Calculated properties

compound  space group  case  theory  remark  result
Pt7Cu  Fm-3m, no. 225  biaxial ε∥ = +2%, (001) plane  hybrid DFT (HSE06)  -  electronic density of states near the Fermi level (within about 0.2 eV) 0.662 states/eV per atom
SbSe  Imm2, no. 44  biaxial ε∥ = -3%, (010) plane  rev-vdW-DF2  -  electronic density of states near the Fermi level (within about 0.2 eV) 0.101 states/eV per atom; strain-induced change in total energy 22.21 meV per atom; mean in-plane normal stress in the tension-positive convention -4.363 GPa
BaLa2O2  I4/mmm, no. 139  biaxial ε∥ = +1%, (110) plane  optPBE-vdW  -  electronic density of states near the Fermi level (within about 0.2 eV) 1.054 states/eV per atom; strain-induced change in total energy 1.027 meV per atom; mean in-plane normal stress in the tension-positive convention 0.575 GPa
TiZnAl  P63/mmc  -  BLYP  doubtful  electronic density of states near the Fermi level (within about 0.2 eV) 0.524 states/eV per atom